Calculated properties

| formula | system | theory | remark | C_Q (e²qQ/h) of ⁶⁷Zn [MHz] |
|---|---|---|---|---|
| InGaZnO₄ in a low-density amorphous state at 4.75 g/cm³ | Zn atom (bonded to 5 O; to 4 O without the defect; 3.89 Å from the defect) at interstitial H (charge -1; as H on metal; nearest metals Ga at 1.6 Å, Zn at 2.4 Å, Ga at 3.3 Å, Zn at 3.4 Å and Zn at 3.5 Å) | LAK on r2SCAN geometries | such values missed their lab check; a learned potential made the glass; usually not the lowest form at this charge | 25.6 |